r²SCAN+rVV10 predicts that ordered K2.5Na0.5P [Pmmn] has a density of 1.82 g/cm3, a ΔE vs. competing phases of 9 meV per atom and an atomization energy per atom of 1.98 eV/atom.